First-principles data

Compound	Symmetry	System	Method	Remark	IP [eV]	expt.
ordered Hf0.75Zr0.25Se2	C2/m, no. 12	two-dimensional (2D) nanosheet, 2 layers	HSE06@PBE	-	5.98	-
cinnabar CdTe(10-10) slab	-	17.0 Å film	PBE+D3(BJ)	-	4.59	CdTe (F-43m): ionisation energy 5.7 eV
GaCsS2-mC16(001) slab	C2/c, no. 15	11.0 Å film	rSCAN	-	5.53	-
NiNbO4	P2/c	(001) surface, 5.0 Å film	r²SCAN	-	7.04	-
ordered Sn0.5Ge0.5O2(010) slab	P21212, no. 18	7.7 Å film	HSE06@PBE	-	8.76	-
B1 BaSe(110) slab	-	9.3 Å film	r²SCAN	-	4.10	BaSe (cubic, Fm-3m): ionisation energy 4.7 eV (298 K, photoelectric threshold)
GeBiSbTe4	-	two-dimensional (2D) nanosheet	HSE06	doubtful: the step to a band edge, which was taken from another method's bands, may not hold here	5.31	-
KInTe2	I4/mcm	(101) surface, 11.3 Å film	LDA	-	5.01	-